Calculated properties

Formula	Space group	System	Theory	DOS near EF (about ±0.4 eV) [states/eV per atom]
Ca2RhIn3	P63/mmc	-	DFT (r2SCAN)	0.473
Ag₃Al₈Y₃	C2/m, monoclinic	Ge on the Al site (GeAl) (5-fold site), 1 of 16 replaced	DFT (LDA)	0.391